* InGaZnO4 in the amorphous phase, O atom (bonded to 3 Ga; 3.01 Å from the defect) at interstitial H (charge -1; as H on metal; nearest metals Zn at 1.6 Å, In at 1.9 Å, Zn at 2.6 Å, Ga at 3.0 Å and In at 3.3 Å): HSE06 on r²SCAN geometries (remark: such values missed their lab check; a learned potential made the glass; usually not the lowest form at this charge) C_Q (e²qQ/h) of ¹⁷O 5.34 MHz